| formula | symmetry | case | method | remark | net spin on the atom (in its Voronoi cell) [electrons] |
|---|---|---|---|---|---|
| monoclinic HfO2 | P21/c | W on Hf's site next to a vacancy of O, charge 0, spin 1, on the O site with 4 Hf at a mean 2.20 Å, about C1 symmetry, nucleus: Hf with 7 O at 2.04 to 2.25 Å, 3.4 Å from the atom with the most spin | PBEsol on HSE06 geometries | - | 0.012 |
| 4H-SiC | P63mc | O on C's site next to S on C's site, 4H polytype, charge +1, spin 1/2, on the hexagonal site of C and the hexagonal site of C, about C1 symmetry, nucleus: Si with 1 O at 1.87 Å, 2 C at 1.88 to 1.89 Å, 1 Si at 2.39 Å and 1 S at 2.48 Å, 3.1 Å from the atom with the most spin | r²SCAN on HSE06 geometries | probably depends on the cell's size; sensitive to the k-mesh | 0.051 |